Computed values

We ran r2SCAN meta-GGA on a (110)-oriented surface of tetragonal niobium molybdenum antimonide (Nb$_4$MoSb$_4$) (I4/m, No. 87) (top layer Sb, then Nb) and found that its workfunction is 4.08 eV.

When the (100) surface of Mg5Pt4Au (P4/mmm) (ending in Pt4Au over 5 Mg) is calculated with r2SCAN meta-GGA, the workfunction is 4.70 eV.

We ran r2SCAN meta-GGA on a dilute As impurity in hexagonal titanium germanide (Ti$_5$Ge$_3$) (P6$_3$/mcm, No. 193) (remark: it replaces Ge; with a chemical potential of -1.94 eV for the replaced atom) and found that its heat of solution with respect to the pure elemental solute is -2.60 eV.

When a (101)-oriented stannite SnHgCu$_2$Se$_4$ surface (I-42m, No. 121) (top layer a half-occupied layer of Hg, then Se) is calculated with r2SCAN meta-GGA, the E$_{surf}$ is 0.38 J/m2.